| Crystal | Space group | Functional | Result |
|---|---|---|---|
| Mg1 Pt1 Zn3 | Cmcm | r2SCAN | plasma frequency 5.97 eV; rms Fermi velocity 8.82 ×10⁵ m/s; resistivity times mean free path 12.8 ×10⁻¹⁶ Ω m²; lowest plasma frequency 5.60 eV; highest plasma frequency 6.34 eV; resistivity times mean free path along best axis 11.3 ×10⁻¹⁶ Ω m² |
| NpB12 | Fm-3m | r2SCAN | plasma frequency 3.91 eV; rms Fermi velocity 3.99 ×10⁵ m/s; resistivity times mean free path 16.7 ×10⁻¹⁶ Ω m²; spin polarisation of current -60 % |
| Fe2AsSe3 | Pm | r2SCAN | plasma frequency 1.00 eV; rms Fermi velocity 3.22 ×10⁵ m/s; resistivity times mean free path 169 ×10⁻¹⁶ Ω m²; lowest plasma frequency 0.54 eV; highest plasma frequency 1.48 eV; resistivity times mean free path along best axis 88.7 ×10⁻¹⁶ Ω m² |
| Ni4IrPd3 | I4/mmm | r2SCAN | plasma frequency 5.30 eV; rms Fermi velocity 3.90 ×10⁵ m/s; resistivity times mean free path 8.89 ×10⁻¹⁶ Ω m²; lowest plasma frequency 4.94 eV; highest plasma frequency 5.46 eV; resistivity times mean free path along best axis 7.99 ×10⁻¹⁶ Ω m² |
| Ca1 Mg1 Rh1 | P-62m | r2SCAN | plasma frequency 3.15 eV; rms Fermi velocity 4.37 ×10⁵ m/s; resistivity times mean free path 22.9 ×10⁻¹⁶ Ω m²; lowest plasma frequency 3.12 eV; highest plasma frequency 3.19 eV; resistivity times mean free path along best axis 22.6 ×10⁻¹⁶ Ω m² |
| Ag2 Cu1 Zn9 | P-1 | r2SCAN | plasma frequency 6.59 eV; rms Fermi velocity 10.9 ×10⁵ m/s; resistivity times mean free path 13.0 ×10⁻¹⁶ Ω m²; lowest plasma frequency 5.71 eV; highest plasma frequency 7.19 eV; resistivity times mean free path along best axis 11.5 ×10⁻¹⁶ Ω m² |
| Rh2InTe | P21/c | r2SCAN | plasma frequency 2.54 eV; rms Fermi velocity 4.10 ×10⁵ m/s; resistivity times mean free path 33.4 ×10⁻¹⁶ Ω m²; lowest plasma frequency 1.93 eV; highest plasma frequency 3.29 eV; resistivity times mean free path along best axis 21.3 ×10⁻¹⁶ Ω m² |
| Pd2 Ta1 Te3 | P2₁/m | r2SCAN+rVV10 | plasma frequency 2.16 eV; rms Fermi velocity 3.59 ×10⁵ m/s; resistivity times mean free path 41.6 ×10⁻¹⁶ Ω m²; lowest plasma frequency 0.93 eV; highest plasma frequency 3.22 eV; resistivity times mean free path along best axis 20.1 ×10⁻¹⁶ Ω m² |